Calculated properties

Cd2Au2O5 (#164) | PBE+D3(BJ) | volume per atom: 13.0 Å^3/atom